compound & system & theory & remark & theoretical largest energy gap near the Fermi level [eV] & theoretical energy separation between the highest filled and lowest empty states [eV] \\
\hline
MgAl$_2$Se$_4$ & substitutional Cd on the Al site in a sheet, 1 in 8 & r²SCAN & doubtful: the moment doesn't fit the electron count, so bands are partly filled on this k-mesh & 1.744 & 0.000 \\